Simulation summary

Co25Ni4 in I-43m by DFT-r2SCAN => modulus of elasticity in shear 62.8 GPa, E 171 GPa, Poisson ratio (ν) 0.37, density 9.01 g/cm3, bulk modulus −V(∂P/∂V) 213 GPa, universal anisotropic index 0.89
TmMnO3 (thulium manganite) in P63cm by r2SCAN+U => modulus of elasticity in shear 81.5 GPa, E 212 GPa, Poisson ratio (ν) 0.30, density 7.53 g/cm3, bulk modulus −V(∂P/∂V) 174 GPa, universal anisotropic index 0.41
Y4N2S3 in Pnnm by DFT-r2SCAN => modulus of elasticity in shear 43.6 GPa, E 110 GPa, Poisson ratio (ν) 0.26, density 4.35 g/cm3, bulk modulus −V(∂P/∂V) 65.1 GPa, universal anisotropic index 1.2
LaSc2Mg in Immm by DFT-r2SCAN => modulus of elasticity in shear 28.8 GPa, E 69.8 GPa, Poisson ratio (ν) 0.21, density 3.81 g/cm3, bulk modulus −V(∂P/∂V) 39.8 GPa, universal anisotropic index 1.9
YIr2B2 in Fddd by DFT-r2SCAN => modulus of elasticity in shear 49.7 GPa, E 138 GPa, Poisson ratio (ν) 0.39, density 11.3 g/cm3, bulk modulus −V(∂P/∂V) 209 GPa, universal anisotropic index 4.4
C22H20Mn2N4O12P2 in P-1 by r2SCAN+rVV10 => modulus of elasticity in shear 9.4 GPa, E 24.6 GPa, Poisson ratio (ν) 0.31, density 1.84 g/cm3, bulk modulus −V(∂P/∂V) 20.4 GPa, universal anisotropic index 2.1
pyrite-type platinum dibismuthide by r2SCAN+rVV10 => modulus of elasticity in shear 34.9 GPa, E 93.6 GPa, Poisson ratio (ν) 0.34, density 13.3 g/cm3, bulk modulus −V(∂P/∂V) 97.9 GPa, universal anisotropic index 0.55; vs expt.: density 13.526 g/cm³ (pyrite, 298 K)
Sc2Ti2N3 in C2/m by DFT-r2SCAN => modulus of elasticity in shear 138 GPa, E 333 GPa, Poisson ratio (ν) 0.21, density 4.50 g/cm3, bulk modulus −V(∂P/∂V) 189 GPa, universal anisotropic index 0.18